r2SCAN+rVV10 run on clean Ru(0001), reaction Ru(tmm)(CO)3 → Ru(tmm)(CO)2* + CO* (Ru(tmm)(CO)3 = tricarbonyl(trimethylenemethane)ruthenium) at a full inhibitor layer of hexanethiol (bound by HexSH → C6H13S* + ½ H2; 5.7 per nm²), less one molecule per cell,, 1.57 nm² cell (remark: the inhibitors move aside, over an unknown barrier) finished: shorter of the two reacting Ru-C distances at the TS = 1.90 Å, longer reacting Ru–C bond distance at the saddle point = 2.70 Å, distance between the two reacting ruthenium atoms at the transition state = 2.94 Å
r2SCAN+rVV10 run on clean Cu(111), reaction Ru(dmbd)(CO)3 → Ru(CO)3* + dmbd* (Ru(dmbd)(CO)3 = tricarbonyl(2,3-dimethylbutadiene)ruthenium) at a full inhibitor layer of 3-hexyne (bound by hexyne → C6H9* + ½ H2; 2.7 per nm²), less one molecule per cell,, 1.48 nm² cell (remark: an unconfirmed saddle; the inhibitors move aside, over an unknown barrier) finished: TS Ru–C distance (reacting, shortest of 4) = 2.22 Å, transition-state Ru···C separation, maximum of 4 reacting pairs = 2.92 Å, transition-state Ru–Cu distance (reacting atoms) = 3.17 Å, transition-state C–Cu distance (reacting atoms) = 2.92 Å